reaction Ir(CO)(NO)(g) + e⁻ → Ir(CO)⁻(g) + NO(g) by PBE0-D3(BJ)//ωB97X-D3(BJ) (remark: not checked against measurements) => 0 K thermochemical threshold energy 1.40 eV
the gas-phase dissociative ionization e⁻ + Al(O2CH)2 → Al(O2CH)⁺ + O2CH + 2 e⁻ by ωB97M-V//ωB97X-D3(BJ) (remark: not checked against measurements) => 0 K thermochemical threshold energy 12.07 eV
gas-phase dissociative electron attachment e⁻ + SiI(NMe2)3 → Si(NMe2)3 + I⁻ by ωB97M-V//ωB97X-D3(BJ) (remark: not checked against measurements) => 0 K thermochemical threshold energy 0.69 eV
gas-phase ion-pair formation e⁻ + GaH2(NMe3) → GaH(NMe3)⁺ + H⁻ + e⁻ by ωB97M-V//ωB97X-D3(BJ) (remark: not checked against measurements) => 0 K thermochemical threshold energy 7.89 eV
gas-phase dissociative ionization e⁻ + NEtMe → CH3CH2NCH2⁺ + H + 2 e⁻, parent molecule: ethylmethylaminyl radical by B2GP-PLYP-D3(BJ)//ωB97X-D3(BJ) (remark: not checked against measurements) => 0 K thermochemical threshold energy 10.25 eV
gas-phase dissociative electron attachment e⁻ + Si(OMe)3(StBu) → Si(OMe)2(StBu)⁻ + OCH3 by r²SCAN-D4//ωB97X-D3(BJ) (remark: not checked against measurements) => 0 K thermochemical threshold energy 3.26 eV
the gas-phase dissociative electron attachment e⁻ + Ta(NtBu)Br3 → TaBr3 + NtBu⁻ by B2GP-PLYP-D3(BJ)//ωB97X-D3(BJ) (remark: not checked against measurements; a ground state's spin is unsure) => 0 K thermochemical threshold energy 6.60 eV
gas-phase dissociative ionization e⁻ + CoCl2(NHMe2) → CoCl(NHMe2)⁺ + Cl + 2 e⁻ by B2GP-PLYP-D3(BJ)//ωB97X-D3(BJ) (remark: not checked against measurements) => 0 K thermochemical threshold energy 10.75 eV
gas-phase dissociative ionization e⁻ + HfCl4(py) → HfCl3(py)⁺ + Cl + 2 e⁻, py: pyridine by ωB97M-V//ωB97X-D3(BJ) (remark: not checked against measurements) => 0 K thermochemical threshold energy 10.38 eV
reaction Co(CO)(NO)(PH3)(g) + e⁻ → Co(CO)(PH3)⁺(g) + NO(g) + 2e⁻ by B2GP-PLYP-D3(BJ)//ωB97X-D3(BJ) (remark: not checked against measurements) => 0 K thermochemical threshold energy 7.62 eV
the gas-phase dissociative ionization e⁻ + IrBr(CO) → IrBr⁺ + CO + 2 e⁻ by r²SCAN-D4//ωB97X-D3(BJ) (remark: not checked against measurements) => 0 K thermochemical threshold energy 11.68 eV
gas-phase ion-pair formation e⁻ + SnH3(OiPr) → SnH3⁻ + OiPr⁺ (rearranged) + e⁻ by PBE0-D3(BJ)//ωB97X-D3(BJ) (remark: not checked against measurements) => 0 K thermochemical threshold energy 6.97 eV
the gas-phase dissociative ionization e⁻ + RhHCl2 → RhHCl + Cl⁺ + 2 e⁻ by ωB97M-V//ωB97X-D3(BJ) (remark: not checked against measurements; a ground state's spin is unsure) => 0 K thermochemical threshold energy 15.83 eV
the gas-phase ion-pair formation e⁻ + Zn(dmae) → Zn⁺ + dmae⁻ + e⁻, dmae: 2-dimethylaminoethoxo by B2GP-PLYP-D3(BJ)//ωB97X-D3(BJ) (remark: not checked against measurements) => 0 K thermochemical threshold energy 9.28 eV
NiH⁻ formation by electron attachment to gas-phase NiHCl with loss of a neutral chlorine atom by CCSD(T)//ωB97X-D3(BJ) (remark: not checked against measurements; a ground state's spin is unsure) => 0 K thermochemical threshold energy 2.94 eV
gas-phase dissociative electron attachment e⁻ + GaH2Et → GaH2 + C2H5⁻ by CCSD(T)//ωB97X-D3(BJ) (remark: not checked against measurements) => 0 K thermochemical threshold energy 3.27 eV